formula  space group  case  theory  calculated E$_{g}$ [eV]
Zr5CdPb3  P63/mcm  +1% biaxial strain in the (0001) plane  HSE06 hybrid DFT  0.00